Computed values

Within LAK on r²SCAN geometries, an O atom (bonded to 4 Zn; 3.04 Å from the defect) at an O vacancy (charge +2; the missing O was bonded to 4 Zn; nearest metals Zn at 2.1 Å, Zn at 2.4 Å, Zn at 2.6 Å, Zn at 3.0 Å and Ga at 3.2 Å) in a-Ga-Zn-O (cation ratio Ga:Zn = 1:5) (remark: such values missed their lab check; a learned potential made the glass; includes a lasting rearrangement of the glass; the sign means little, as η is near 1) is found to have a ¹⁷O QCC (C_Q) of -2.62 MHz.